GGA-PBE predicts that AlGaInSb3 in No. 31 ((2+2) SL) has a density ρ of 4.956 g/cm^3, a mean distance to the closest neighbouring atom of 2.723 Å, a cell length a of 4.500 Å, a unit-cell edge length b of 9.016 Å, a cell parameter along the c axis of 19.05 Å and a mean bond length at the In site for 4-fold coordination of 2.843 Å.